First-principles data

formula	system	functional	remark	E_B(Hf 4f7/2) − E_B(substrate Hf 4f7/2) [eV]	Hf 4f7/2 initial-state shift vs. the substrate line [eV]	screening component of the substrate-referenced hafnium 4f7/2 binding-energy shift [eV]
bare monoclinic HfO2(001)	surface Hf atom (bonded to 5 O, and to F of the adsorbate; 0.9 Å below the adsorbate-free surface's top heavy atom) beside intact adsorbed NF3, coverage 0.95 per nm²	r2SCAN ΔSCF on r2SCAN+rVV10 geometries	its lab check passed, but had no case like this; the surface is metastable, as it has a lower form; at best metastable, as a reacted form is lower; less sure for a transition metal in a compound	0.12	-0.06	0.18